crystal; case; theory; remark; oxygen-17 isotropic hyperfine coupling (HFC) [MHz]; principal ¹⁷O HFCC (smallest in magnitude) [MHz]; ¹⁷O hyperfine coupling A_yy (intermediate-magnitude principal value) [MHz]; ¹⁷O hyperfine coupling A_zz (largest-magnitude principal value) [MHz]
amorphous GaZnO_x (Ga/Zn = 1/5); "O atom (neighbours Ga at 1.82 Å (which has 3 O), Zn at 1.91 Å (4 O), Zn at 1.92 Å (4 O); 2.76 Å from the defect) at an O vacancy (charge +1; the missing O was bonded to 2 Ga and 1 Zn; nearest metals Ga at 1.8 Å, Ga at 2.0 Å, Zn at 2.6 Å, Zn at 3.0 Å and Zn at 3.4 Å)"; r2SCAN; "not checked against measurements; a learned potential made the glass; this form is never the stable one in HSE06"; -58.2; -43.7; -44.2; -86.9
amorphous Ga-Zn oxide (Ga:Zn = 1:1); "O atom (neighbours Ga at 1.84 Å (which has 4 O), Zn at 2.05 Å (4 O), Ga at 2.06 Å (5 O), Ga at 2.29 Å (5 O); 2.44 Å from the defect) at interstitial H (charge 0; as H on metal; nearest metals Zn at 1.8 Å, Ga at 2.6 Å, Ga at 2.7 Å, Ga at 2.8 Å and Ga at 2.9 Å)"; r2SCAN; "a learned potential made the glass; this form is never the stable one in HSE06"; -36.9; -16.4; -16.5; -77.8
amorphous InZnO_x (In/Zn = 1/1); "O atom (neighbours Zn at 1.89 Å (which has 3 O), Zn at 1.98 Å (4 O), In at 2.11 Å (6 O); 3.25 Å from the defect) at an O vacancy (charge +1; the missing O was bonded to 1 In and 3 Zn; nearest metals In at 1.7 Å, Zn at 2.2 Å, Zn at 2.4 Å, Zn at 2.9 Å and Zn at 3.3 Å)"; r2SCAN; "not checked against measurements; a learned potential made the glass; it may ionize in a larger cell; this form is never the stable one in HSE06"; -38.8; -28.3; -28.5; -59.6
amorphous In-Ga-Zn oxide (In:Ga:Zn = 1:2:1); "O atom (neighbours Ga at 1.83 Å (which has 4 O), Ga at 1.85 Å (3 O), Zn at 2.04 Å (4 O); 2.93 Å from the defect) at an O vacancy (charge +1; the missing O was bonded to 1 In and 2 Ga; nearest metals Ga at 1.8 Å, Ga at 2.3 Å, In at 3.3 Å, In at 3.3 Å and Ga at 3.5 Å)"; r2SCAN; "not checked against measurements; a learned potential made the glass; this form is never the stable one in HSE06"; -41.7; -31.4; -31.9; -61.8
amorphous GaZnO_x (Ga/Zn = 1/2); "O atom (neighbours Ga at 1.84 Å (which has 4 O), Zn at 1.94 Å (4 O), Zn at 2.04 Å (4 O); 2.88 Å from the defect) at an O vacancy (charge +1; the missing O was bonded to 1 Ga and 2 Zn; nearest metals Ga at 1.7 Å, Zn at 2.0 Å, Zn at 2.3 Å, Ga at 3.2 Å and Ga at 3.5 Å)"; LAK on r2SCAN geometries; "not checked against measurements; a learned potential made the glass; this form is never the stable one in HSE06"; -68.8; -59.7; -60.0; -86.7
InGaZnO₄ (amorphous, low density, 4.75 g/cm³); "O atom (neighbours Ga at 1.86 Å (which has 4 O), Ga at 1.87 Å (3 O), Ga at 1.94 Å (4 O); 3.0 Å from the defect) at an O vacancy (charge +1; the missing O was bonded to 1 Ga and 2 Zn; nearest metals Ga at 1.8 Å, Zn at 2.6 Å, Zn at 2.8 Å, In at 3.0 Å and Ga at 3.7 Å)"; HSE06 on r2SCAN geometries; "not checked against measurements; a learned potential made the glass; this form is never the stable one in HSE06"; -45.4; -33.8; -34.2; -68.1
Ga₂O₃ (amorphous); "O atom (neighbours Ga at 1.87 Å (which has 5 O), Ga at 1.89 Å (5 O), Ga at 1.93 Å (3 O); 2.9 Å from the defect) at an O vacancy (charge +1; the missing O was bonded to 3 Ga; nearest metals Ga at 1.6 Å, Ga at 2.8 Å, Ga at 2.9 Å, Ga at 3.2 Å and Ga at 3.3 Å)"; HSE06 on r2SCAN geometries; "not checked against measurements; a learned potential made the glass; this form is never the stable one in HSE06"; -40.7; -29.4; -29.6; -63.0
amorphous oxide with a metal composition of In:Ga:Zn = 2:1:2; "O atom (neighbours Ga at 1.87 Å (which has 3 O), Zn at 2.06 Å (4 O), In at 2.17 Å (5 O), Zn at 2.24 Å (4 O); 3.23 Å from the defect) at an O vacancy (charge +1; the missing O was bonded to 2 Ga and 1 Zn; nearest metals Ga at 1.6 Å, Zn at 2.2 Å, Ga at 2.7 Å, Zn at 2.9 Å and Ga at 3.4 Å)"; LAK on r2SCAN geometries; "not checked against measurements; a learned potential made the glass; this form is never the stable one in HSE06"; -29.8; -20.1; -20.2; -49.2
amorphous oxide with a metal composition of In:Ga:Zn = 1:3:2; "O atom (neighbours Ga at 1.92 Å (which has 3 O), Ga at 1.99 Å (4 O), Zn at 2.09 Å (5 O), In at 2.29 Å (5 O); 2.83 Å from the defect) at an O vacancy holding one H (charge 0; as H on metal; the missing O was bonded to 2 Ga and 1 Zn; nearest metals Ga at 1.7 Å, Zn at 1.9 Å, Ga at 1.9 Å, Ga at 2.9 Å and Zn at 3.5 Å)"; HSE06 on r2SCAN geometries; "not checked against measurements; a learned potential made the glass; this form is never the stable one in HSE06"; -39.8; -33.1; -33.3; -53.2
amorphous oxide with a metal composition of In:Ga:Zn = 3:1:2; "O atom (neighbours Ga at 1.88 Å (which has 4 O), Zn at 1.96 Å (4 O), In at 2.22 Å (6 O), In at 2.33 Å (5 O); 4.13 Å from the defect) at an O vacancy holding one H (charge 0; as H on metal; the missing O was bonded to 2 In, 1 Ga and 1 Zn; nearest metals Zn at 1.9 Å, Ga at 2.0 Å, In at 2.1 Å, In at 2.2 Å and Ga at 3.7 Å)"; r2SCAN; "not checked against measurements; a learned potential made the glass; it may ionize in a larger cell; this form is never the stable one in HSE06"; -54.6; -48.2; -48.3; -67.3
amorphous oxide with a metal composition of In:Ga:Zn = 1:1:2; "O atom (neighbours Ga at 1.81 Å (which has 3 O), Zn at 1.94 Å (4 O), Zn at 1.96 Å (4 O); 3.23 Å from the defect) at an O vacancy (charge +1; the missing O was bonded to 1 In, 1 Ga and 2 Zn; nearest metals Ga at 1.9 Å, Zn at 1.9 Å, In at 2.1 Å, Zn at 2.4 Å and In at 3.3 Å)"; HSE06 on r2SCAN geometries; "not checked against measurements; a learned potential made the glass; it may ionize in a larger cell; this form is never the stable one in HSE06"; -23.5; -11.0; -11.1; -48.4
amorphous oxide with a metal composition of In:Ga:Zn = 1:4:1; "O atom (neighbours Ga at 1.78 Å (which has 3 O), Zn at 1.90 Å (4 O), In at 2.24 Å (6 O); 3.06 Å from the defect) at an O vacancy (charge +1; the missing O was bonded to 1 In, 1 Ga and 1 Zn; nearest metals Ga at 1.7 Å, In at 2.0 Å, Zn at 2.5 Å, Ga at 3.2 Å and Ga at 3.5 Å)"; r2SCAN; "not checked against measurements; a learned potential made the glass; this form is never the stable one in HSE06"; -23.9; -8.6; -9.4; -53.8